Crystal	System	Method	Mean bond length from W to the ligand's phenolic O [Å]	⟨r(W–O_oxo)⟩ [Å]	Mean bond length ⟨W–OH⟩ [Å]	Hydrogen-bond number NHB (donor: solute, acceptor: outer waters)	Number of hydrogen bonds accepted from outer-sphere water molecules
[WO₃(C₆H₅O)(OH)]²⁻(aq)	trigonal bipyramidal, singlet, ligand bound by 1 phenolic O; ligand, in any protonation state: phenolate	B3LYP-D4/C-PCM with 12 explicit outer waters	2.154	1.785	1.976	0.00	7